Computed values

According to HISS, Y2CuAu (space group Fm-3m) has a lowest Γ-point phonon frequency excluding acoustic modes (imaginary reported as negative) of 52.70 cm-1.
At the DFT-HSE06 level, tetragonal Mn4BC (space group I422) shows a lowest Γ-point phonon frequency excluding acoustic modes (imaginary reported as negative) of -141.6 cm-1.
According to DFT-PBEsol, trigonal W4Mo2C3Si3 (space group P3m1) has a lowest Γ-point phonon frequency excluding acoustic modes (imaginary reported as negative) of 65.35 cm-1, an e-ph resistivity at room temperature (I ∥ ab) of 45.14 micro-ohm cm, a phonon-limited resistivity along the c axis at room temperature of 215.3 micro-ohm cm, a λ_ep of 0.734 and an electron MFP at room temperature of 3.045 nm.
At the DFT-PBEsol level, orthorhombic Cr2Ir (space group Cmcm) (+2.25% [100]/[010] shear strain) shows a lowest Γ-point phonon frequency excluding acoustic modes (imaginary reported as negative) of 103.5 cm-1.
According to PET-MAD-S 1.6 (machine-learned potential), cubic Ra2LaAsO6 (space group Fm-3m) has a lowest Γ-point phonon frequency excluding acoustic modes (imaginary reported as negative) of 97.60 cm-1.
At the DFT-r2SCAN level, Tl2LiIrCl6 (space group I4/m) shows a lowest Γ-point phonon frequency excluding acoustic modes (imaginary reported as negative) of -48.43 cm-1, an average ε_∞ of 4.160 and a direction-averaged n(0) of 2.040.
At the DFT-HSE06 level, A15 V3Au (space group Pm-3n) (under biaxial strain of +1.6% in the (110) plane, other dimensions fixed) shows a lowest Γ-point phonon frequency excluding acoustic modes (imaginary reported as negative) of 101.6 cm-1.
According to DFT-PBEsol, tetragonal Au2CdI4 (space group P-42m) has a lowest Γ-point phonon frequency excluding acoustic modes (imaginary reported as negative) of 10.64 cm-1.
According to DFT-PBEsol, cubic HfPt3B (space group Pm-3m) (in the HfRh3B lattice) has a lowest Γ-point phonon frequency excluding acoustic modes (imaginary reported as negative) of -124.1 cm-1.
At the DFT-PBEsol level, θ-alumina (space group C2/m) shows a lowest Γ-point phonon frequency excluding acoustic modes (imaginary reported as negative) of 186.1 cm-1, an average ε_∞ of 3.204 and a direction-averaged n(0) of 1.790. As measured, Al2O3 (phase not stated) has an electronic permittivity of 3.1 and a refractive index of 1.76 (mean index).
At the DFT-PBEsol level, NbAu2 (space group P6/mmm) (at 4 GPa) shows a lowest Γ-point phonon frequency excluding acoustic modes (imaginary reported as negative) of 58.43 cm-1.
At the EAM (force field) level, PtNiAl2 (space group Fm-3m) shows a lowest Γ-point phonon frequency excluding acoustic modes (imaginary reported as negative) of 128.0 cm-1.